First-principles data

orthorhombic SnWO4 was studied in DFT-HSE06, where its calculated least direct gap equals 2.15 eV. As measured, SnWO4 (β (cubic), P213) has a band gap of 2.7 eV (direct, approximate).